With HSE06, we obtain for Al2As3B (space group Imm2) a V/N of 19 Å^3/atom. Calculations on Ru3Zn (space group P-6m2) with HSE12 yield a computed band gap of 0.0 eV. Calculations on AuFNa2 (space group R-3m) with PBEsol yield an E_f of -1.3 eV per atom. With vdW-DF, we obtain for InLaY2 (space group P4/mmm) a computed band gap of 0.0 eV.